| Formula | Functional | Remark | Bond dissociation energy D_0 [eV] |
|---|---|---|---|
| gas-phase dissociation Hf(OtBu)2 → Hf(OtBu) + OtBu | B2GP-PLYP-D3(BJ)//ωB97X-D3(BJ) | not checked against measurements | 5.50 |
| Sn + I dissociation channel of the isolated SnI molecule | ωB97M-V//ωB97X-D3(BJ) | not checked against measurements; an atom's spin-orbit lowering may be too small | 2.66 |